DFT results

## clean Ru(0001), reaction MoF6 → MoF5* + F*, 10 Pa gas pressure, 1.01 nm² cell
transition-state theory on rev-vdW-DF2//r2SCAN+rVV10 results
remark: this method missed its lab check on sticking probabilities
Arrhenius activation energy of the reaction from the adsorbed state (250 °C): 0.04 eV
log10 of the rate constant of the reaction from the adsorbed state in s⁻¹ (250 °C): 12.3
log10 of the reverse rate constant in s⁻¹ (250 °C): 6.6
log10 of the reaction probability per collision (250 °C): 0.0

## clean Mo(110), reaction MoO2Cl2 → MoO2Cl* + Cl* at a full inhibitor layer of chlorotrimethylsilane (bound by SiMe3Cl → SiC3H9* + Cl*; 2.0 per nm²), 10 Pa gas pressure, 1.54 nm² cell
transition-state theory on optB88-vdW//r2SCAN+rVV10 results
remark: not checked against measurements; an unconfirmed saddle; the inhibitors move aside, over an unknown barrier; with estimated vibrations
Arrhenius activation energy of the reaction from the adsorbed state (400 °C): 0.17 eV
log10 of the rate constant of the reaction from the adsorbed state in s⁻¹ (400 °C): 12.0
log10 of the reverse rate constant in s⁻¹ (400 °C): 9.7
log10 of the forward rate per site in s⁻¹, ignoring the reverse reaction (400 °C): 4.2

## a-SiO2 with an OH site density of 4.1 sites/nm², reaction O-H* + Ru(EtCp)(dmpd) → O-Ru(EtCp)* + Hdmpd (Ru(EtCp)(dmpd) = (2,4-dimethylpentadienyl)(ethylcyclopentadienyl)ruthenium) at a full inhibitor layer of (dimethylamino)trimethylsilane (bound by SiMe3(NMe2) + H* → SiC3H9* + C2H7N; 2.8 per nm²), 10 Pa gas pressure, 1.45 nm² cell
transition-state theory on HSE06-D3(BJ)//r2SCAN+rVV10 results
remark: not checked against measurements; from a constrained structure, not a true saddle; one patch of a glass that a learned potential made; the slab has a lower form; with estimated vibrations
Arrhenius activation energy of the reaction from the adsorbed state (250 °C): 2.89 eV
log10 of the rate constant of the reaction from the adsorbed state in s⁻¹ (250 °C): -14.5
log10 of the reverse rate constant in s⁻¹ (250 °C): 8.1
log10 of the reaction probability per collision (250 °C): -28.6

## a-Si3N4 slab terminated by NH2 (4.3 nm⁻²) and NH (4.3 nm⁻²), reaction Mo(CO)6 → Mo(CO)5* + CO at a full inhibitor layer of trichloro(propyl)silane (bound by Si(nPr)Cl3 + H* → SiC3H7Cl2* + HCl; 2.6 per nm²), less one molecule per cell,, 10 Pa gas pressure, 1.16 nm² cell
transition-state theory on r2SCAN+rVV10 results
remark: not checked against measurements; its edge-sharing tetrahedra may be unusually reactive; one patch of a glass that a learned potential made; the slab has a lower form; with estimated vibrations
Arrhenius activation energy of the reaction from the adsorbed state (250 °C): 1.86 eV
log10 of the prefactor of the reaction from the adsorbed state in s⁻¹ (250 °C): 12.2
log10 of the rate constant of the reaction from the adsorbed state in s⁻¹ (250 °C): -5.6
log10 of the reverse rate constant in s⁻¹ (250 °C): 6.7
log10 of the reaction probability per collision (250 °C): -18.1